DFT results

| Compound | Symmetry | Method | Elastic shear modulus [GPa] | E [GPa] | measured |
|---|---|---|---|---|---|
| ErAsO4 | #141 | r2SCAN | 65 | 170 | - |
| ilmenite magnesium titanium trioxide | - | r2SCAN | 95 | 243 | - |
| CaHfO3 | R-3 | r2SCAN | 65 | 170 | - |
| Nb3SbTe3 | P63/m | r2SCAN | 39 | 99 | - |
| AgCuAl2S4 | #121 | r²SCAN+rVV10 | 27 | 73 | - |
| CaLaFeSbO6 | #1 | r²SCAN+U | 58 | 154 | - |
| ZnIn2SnSb4 | I-42m | r²SCAN+rVV10 | 24 | 63 | - |
| LiSn2As3 | #9 | r²SCAN+rVV10 | 21 | 54 | - |
| Ge2TeS | #160 | r²SCAN+rVV10 | 24 | 60 | - |
| EuMg2Ag | #63 | r2SCAN | 21 | 53 | - |
| ScCu2 | I4/mmm | PBEsol | 48 | 126 | - |
| AgZn2AlS4 | I-42m | r2SCAN | 28 | 75 | - |
| Cr2Rh3 | I4/mmm | r²SCAN+rVV10 | 123 | 309 | - |
| MnRu4Ga3 | #139 | r2SCAN | 115 | 296 | - |
| BaAg2 | #74 | LDA | 20 | 53 | - |
| La2ZnSnO6 | #14 | r2SCAN | 61 | 162 | - |
| AgIn2AsTe2 | I-4m2 | r²SCAN+rVV10 | 17 | 45 | - |
| Hf2Zr2O | #64 | r2SCAN | 75 | 190 | - |
| W2O4(PO4) | #19 | r²SCAN+rVV10 | 78 | 173 | - |
| K3GdBr3Cl3 | #146 | r²SCAN+rVV10 | 5 | 14 | - |
| orthorhombic LaYO3 | Pnma | r²SCAN+rVV10 | 66 | 173 | - |
| ZnIn2SiAs4 | #121 | r²SCAN+rVV10 | 35 | 91 | - |
| CoSn3 | #142 | r2SCAN | 47 | 109 | CoSn3 (phase not stated): Young's modulus = 98 GPa |
| Ca2WO5 | #14 | r2SCAN | 63 | 161 | - |
| Ba3In2O6 | #139 | r²SCAN+rVV10 | 43 | 113 | - |
| Hg15Cd16CoO16Se16 | P1 | r2SCAN | 14 | 40 | - |
| Heusler Pd2MnSn | - | r2SCAN | 36 | 99 | - |
| LaPd2P2 | #139 | r2SCAN | 57 | 151 | - |
| InSbO2 | P63/mmc | r2SCAN | 45 | 121 | - |
| AuGa26As27 | #216 | r2SCAN | 38 | 96 | - |
| InWO4 | #2 | r²SCAN+rVV10 | 79 | 208 | - |
| Y3AlN | Pm-3m | PBEsol | 71 | 171 | - |